compound	symmetry	system	method	remark	result
non-crystalline ZrO2 layer over a non-crystalline Al2O3 underlayer	-	Al atom (bonded to 3 O at 1.79 to 1.84 Å and 1 Al at 2.62 Å; 1.5 Å from the defect's centre; 4.7 Å into the amorphous Al2O3 from the interface) at an O vacancy (charge 0; 5.2 Å into the amorphous Al2O3 from the interface) in a stack	HSE06 ΔSCF	atoms' shifts narrowly missed their lab check; one small model of the interface; the frozen core made Al's shifts 12% off in test molecules	defect-induced shift in the Al 2p binding energy of the same atom -1.14 eV
non-crystalline Al2O3 layer over a non-crystalline InGaZnO4 underlayer	-	Al atom (bonded to 4 O at 1.77 to 1.96 Å and 1 F at 1.78 Å; bonded to the added F; 3.3 Å into the amorphous Al2O3 from the interface) at an O vacancy with added 2 F (charge 0; 5.6 Å into the amorphous Al2O3 from the interface) in a stack	HSE06 ΔSCF	atoms' shifts narrowly missed their lab check; one small model of the interface; the frozen core made Al's shifts 12% off in test molecules	EB − ⟨EB⟩ for Al 2p (average taken inside the amorphous Al2O3 without the defect) 0.64 eV
α-Al2O3	R-3c	Sb on Al's site, charge +2, atom: Al with 6 O at 1.80 to 2.10 Å, 2.8 Å from the defect	r2SCAN ΔSCF	such values missed their lab check, which had only other elements	Al 2p core-electron binding energy shift (ΔCEBE) relative to the pristine lattice 1.20 eV; Al 2p BE shift due to initial-state effects, relative to the perfect lattice 1.20 eV; final-state term of the Al 2p CLS (referenced to the defect-free bulk) 0.00 eV
sinoite (Si2N2O)	-	v_O-Al_Si pair, charge +1, atom: Al with 3 N at 1.75 to 1.76 Å, part of the defect	PBEsol ΔSCF on r2SCAN geometries	such values missed their lab check, which had only other elements	Al 2p binding energy minus that of aluminum substituting for silicon in charge state -1 2.07 eV
Al2O3 on Al0.25Ga0.75N(0001)	-	Al atom (bonded to 3 N at 1.86 Å; 2.0 Å from the defect's centre; 6.0 Å into the Al0.25Ga0.75N from the interface at the Ga face (0001) of Al0.25Ga0.75N) at an N vacancy (charge +1; 6.1 Å into the Al0.25Ga0.75N from the interface at the N face (000-1) of Al0.25Ga0.75N) in a stack	HSE06 ΔSCF	atoms' shifts narrowly missed their lab check; one small model of the interface; the glass has partly ordered; the frozen core made Al's shifts 12% off in test molecules	defect-induced shift in the Al 2p binding energy of the same atom 0.87 eV
InGaZnO4	P2/m	Al on Zn's site next to interstitial F, Ga and Zn ordered in rows, charge 0, atom: Al with 5 O at 1.79 to 2.15 Å and 1 F at 1.83 Å, part of the defect	PBEsol ΔSCF on r2SCAN geometries	such values missed their lab check, which had only other elements	Al 2p binding energy minus that of aluminum substituting for gallium in charge state 0 -0.15 eV
a-Al2O3 between tungsten (110) contacts	-	Al atom (bonded to 5 O at 1.79 to 2.05 Å; 5.5 Å into the amorphous Al2O3 from the electrode's outer plane) in a stack	LAK ΔSCF on r2SCAN geometries	atoms' shifts narrowly missed their lab check; one small model of the interface; the stack has a lower, rebuilt form; the shift's zero is unsure by a few tenths of an eV; the frozen core made Al's shifts 12% off in test molecules	EB − ⟨EB⟩ for Al 2p (average taken in amorphous Al2O3, 3–5.5 Å from the metal) 0.59 eV
diamond cubic Si	-	S_Si-Al_Si pair, charge +1, atom: Al with 3 Si at 2.41 to 2.42 Å and 1 S at 2.49 Å, part of the defect	HSE06 ΔSCF on r2SCAN geometries	such values missed their lab check, which had only other elements; one k-point can split like atoms by about 0.3 eV	Al 2p binding energy minus that of aluminum substituting for silicon in charge state -1 1.65 eV
non-crystalline Al2O3 layer over a non-crystalline In3GaZn2O8 underlayer	-	Al atom (bonded to 4 O at 1.77 to 1.91 Å and 1 N at 1.99 Å; bonded to the added N; 5.1 Å into the amorphous Al2O3 from the interface) at an O vacancy with added N (charge -1; 5.3 Å into the amorphous Al2O3 from the interface) in a stack	r2SCAN ΔSCF on HSE06 geometries	atoms' shifts narrowly missed their lab check; one small model of the interface; the frozen core made Al's shifts 12% off in test molecules	EB − ⟨EB⟩ for Al 2p (average taken inside the amorphous Al2O3 without the defect) -1.12 eV
a-Al2O3 between ruthenium (0001) contacts	-	Al atom (bonded to 4 O at 1.74 to 1.90 Å and 1 Ru at 3.08 Å; 2.4 Å into the amorphous Al2O3 from the electrode's outer plane) in a stack	LAK ΔSCF on r2SCAN geometries	atoms' shifts narrowly missed their lab check; one small model of the interface; the stack has a lower, rebuilt form; the shift's zero is unsure by a few tenths of an eV; the frozen core made Al's shifts 12% off in test molecules	EB − ⟨EB⟩ for Al 2p (average taken in amorphous Al2O3, 3–5.5 Å from the metal) -0.81 eV
non-crystalline Al2O3 layer over a non-crystalline SiO2 underlayer	-	Al atom (bonded to 5 O at 1.73 to 1.91 Å; 4.3 Å into the amorphous Al2O3 from the interface) in a stack	HSE06 ΔSCF	atoms' shifts narrowly missed their lab check; one small model of the interface; the frozen core made Al's shifts 12% off in test molecules	Al 2p BE shift (reference: mean peak position inside the amorphous Al2O3 film) -0.32 eV
Al2O3/Ga-terminated GaSb(001)	-	Al atom (bonded to 5 O at 1.74 to 1.97 Å; 2.8 Å into the amorphous Al2O3 from the interface) in a stack	HSE06 ΔSCF	atoms' shifts narrowly missed their lab check; one small model of the interface; the frozen core made Al's shifts 12% off in test molecules	Al 2p BE shift (reference: mean peak position inside the amorphous Al2O3 film) -0.49 eV
non-crystalline Al2O3 layer over a non-crystalline InGaZn4O7 underlayer	-	Al atom (bonded to 4 O at 1.76 to 1.77 Å; 5.2 Å into the amorphous Al2O3 from the interface) in a stack	r2SCAN ΔSCF on HSE06 geometries	atoms' shifts narrowly missed their lab check; one small model of the interface; the frozen core made Al's shifts 12% off in test molecules	Al 2p BE shift (reference: mean peak position inside the amorphous Al2O3 film) 0.21 eV
Al2O3 on 4H-SiC(0001)	-	Al atom (bonded to 5 O at 1.81 to 1.94 Å; 5.9 Å into the amorphous Al2O3 from the interface at the C face (000-1) of 4H-SiC) in a stack	PBEsol ΔSCF on HSE06 geometries	atoms' shifts narrowly missed their lab check; one small model of the interface; the frozen core made Al's shifts 12% off in test molecules	Al 2p BE shift (reference: mean peak position inside the amorphous Al2O3 film) -0.01 eV; ΔEB(Al 2p, initial state) relative to the amorphous Al2O3 interior mean -0.04 eV; Al 2p binding-energy shift due to final-state effects (reference: average line inside the amorphous Al2O3 film) 0.03 eV
GaN(0001) with an overlayer of Al2O3	-	Al atom (bonded to 4 O at 1.81 to 1.95 Å and 1 N at 1.94 Å; 1.0 Å into the amorphous Al2O3 from the interface at the N face (000-1) of GaN) in a stack	r2SCAN ΔSCF on HSE06 geometries	atoms' shifts narrowly missed their lab check; one small model of the interface; the glass has partly ordered; the frozen core made Al's shifts 12% off in test molecules	Al 2p BE shift (reference: mean peak position inside the amorphous Al2O3 film) 0.01 eV
TiN(001)/a-Al2O3/TiN(001) stack	-	Al atom (bonded to 3 O at 1.75 to 1.82 Å and 1 N at 1.89 Å; 2.1 Å into the amorphous Al2O3 from the electrode's outer plane) in a stack	LAK ΔSCF on r2SCAN geometries	atoms' shifts narrowly missed their lab check; one small model of the interface; the stack has a lower, rebuilt form; the shift's zero is unsure by a few tenths of an eV; the frozen core made Al's shifts 12% off in test molecules	EB − ⟨EB⟩ for Al 2p (average taken in amorphous Al2O3, 3–5.5 Å from the metal) -1.08 eV